{"compound": "Ca2CdAsSb", "space_group": "Cmc21", "system": "(100) surface, 8.8 Å film", "method": "TASK", "conduction band minimum below the vacuum level [eV]": 1.88}